NaSi₂N₃ (#36) by r2SCAN → Na root mean square displacement (1D RMSD) at 298 K 0.091 Å, Si root mean square displacement (1D RMSD) at 298 K 0.051 Å, N root mean square displacement (1D RMSD) at 298 K 0.064 Å
ZrNiBi (#216) by r2SCAN → Zr root mean square displacement (1D RMSD) at 298 K 0.087 Å, Ni root mean square displacement (1D RMSD) at 298 K 0.092 Å, Bi root mean square displacement (1D RMSD) at 298 K 0.080 Å